{"compound": "InGa4AlSb6", "space_group": "P2", "method": "GAM", "calculated gap between the highest occupied and lowest unoccupied levels [eV]": 0.191}